DFT results

## KPd2Pb (space group P63/mmc)
r2SCAN, from the Fermi surface results
direction-averaged plasma frequency: 4.36 eV

## Zr2AsTe (space group R3m)
r2SCAN, from the Fermi surface results
direction-averaged plasma frequency: 4.39 eV

## Pt2Te3 (space group R-3m)
r2SCAN+rVV10, from the Fermi surface results
direction-averaged plasma frequency: 3.59 eV

## B4Ru (space group Pmmn)
r2SCAN, from the Fermi surface results
direction-averaged plasma frequency: 2.53 eV